{"compound": "gas-phase reaction SnCl4(py) → SnCl4 + pyridine", "system": "py: pyridine", "method": "PBE0-D3(BJ)", "remark": "not checked against measurements", "reaction enthalpy for bond cleavage at 298 K [kJ mol⁻¹]": 64.2, "reaction entropy at 298 K and 1 bar [J/(mol K)]": 154}
{"compound": "gas-phase reaction Ti(NMe2)2(OiPr)2 → Ti(NMe2)2(OiPr) + OiPr", "method": "ωB97M-V//PBE0-D3(BJ)", "remark": "not checked against measurements; unsure, as CCSD(T) disagrees", "reaction enthalpy for bond cleavage at 298 K [kJ mol⁻¹]": 418.7, "Gibbs free energy of reaction at 298 K and 1 bar [kJ mol⁻¹]": 358, "Gibbs free energy of reaction at 500 K and 1 bar [kJ mol⁻¹]": 314, "Gibbs free energy of reaction at 700 K and 1 bar [kJ mol⁻¹]": 271}
{"compound": "gas-phase reaction MgCpEt → MgCp + Et", "method": "ωB97M-V//PBE0-D3(BJ)", "remark": "not checked against measurements", "reaction enthalpy for bond cleavage at 298 K [kJ mol⁻¹]": 250.7, "Gibbs free energy of reaction at 298 K and 1 bar [kJ mol⁻¹]": 204, "Gibbs free energy of reaction at 500 K and 1 bar [kJ mol⁻¹]": 170, "Gibbs free energy of reaction at 700 K and 1 bar [kJ mol⁻¹]": 136}
{"compound": "gas-phase reaction PCl2(SMe) → PCl2 + SMe", "method": "ωB97M(2)//PBE0-D3(BJ)", "remark": "not checked against measurements", "reaction enthalpy for bond cleavage at 298 K [kJ mol⁻¹]": 262.2}